Calculated properties

crystal & system & method & remark & effective activation Gibbs energy at 25 °C (maximum rise above the lowest preceding minimum, reactants included) [kJ/mol] & log10 of the per-bond transition state theory rate in s⁻¹ at 25 °C with 1 M preformed etchant complex \\
\hline
the aqueous cleavage of the Si-Si bond of Si(SiH3)(OH)2-SiH3 (a cluster model of silicon) by OH⁻ with N(CH3)4⁺ & 3 further explicit waters, etchant at 1 mol/L, its parts already together, associative path & PBE0-D3(BJ)/SMD//B3LYP-D4 & this method missed its lab check & 59.9 & 2.3 \\